formula; space group; case; theory; result
monoclinic BiZnSr2P; P2_1/m; at T = 600 K; r2SCAN+rVV10; "lattice thermal conductivity within one 100 nm grain (a) 0.52 W/(m K); lattice thermal conductivity within one 100 nm grain (b) 1.1 W/(m K); lattice thermal conductivity within one 100 nm grain (c) 0.47 W/(m K)"
AlB2-type TaB2; P6/mmm; -; r2SCAN meta-GGA; highest phonon energy 100 meV